Simulation summary

Task: estimate the MS1 result for a neutral Ga monovacancy (site 5 of 6) in Ga8N7P in Cm (32-atom simulation cell) (remark: doubtful: the moment doesn't fit the electron count, so bands are partly filled on this k-mesh).
Answer: total magnetic moment per cell 1.625 μ_B and largest atomic spin magnetic moment 0.454 μ_B

Task: estimate the HSE06+D3(BJ) result for a Sb dopant on a Si site in SiSTe in P-1 (substituted fraction x = 1/12) (remark: doubtful).
Answer: total magnetic moment per cell 1 μ_B

Task: estimate the r2SCAN+rVV10 result for a Mn dopant on a Sb site (site 4 of 4) in Sb4Te3 in R-3m (Mn doping level: 12.5%) (remark: doubtful: the moment doesn't fit the electron count, so bands are partly filled on this k-mesh).
Answer: total magnetic moment per cell 4.444 μ_B and largest atomic spin magnetic moment 4.364 μ_B

Q: What does optB88-vdW+SOC give for a Ru dopant on an Y site in rocksalt YN in Fm-3m (Ru doping level: 25%)?
A: The total magnetic moment per cell is 0.986 μ_B, the largest atomic spin magnetic moment is 0.666 μ_B and the maximum absolute local orbital moment is 0.014 μ_B.

Task: estimate the HSE06+D3(BJ) result for a neutral S-on-W antisite (next to 6 Se) in W3MoS2Se6 in Cm (24-atom cell) (remark: doubtful).
Answer: total magnetic moment per cell 0.500 μ_B and largest atomic spin magnetic moment 0.233 μ_B

Q: What does SCAN+rVV10 give for a neutral Hf monovacancy (site 2 of 4) in a sheet of Hf4S7Se (36-atom simulation cell) (remark: doubtful: the moment doesn't fit the electron count, so bands are partly filled on this k-mesh)?
A: The total magnetic moment per cell is 1 μ_B and the largest atomic spin magnetic moment is 0.399 μ_B.

Q: What does r2SCAN give for FeAl in Pm-3m (remark: doubtful)?
A: The total magnetic moment per cell is 12.44 μ_B.

Task: estimate the WC result for a neutral Ge monovacancy in Sn2Ge3SiN8 in R3m (28-atom simulation cell).
Answer: total magnetic moment per cell 4 μ_B and largest atomic spin magnetic moment 0.499 μ_B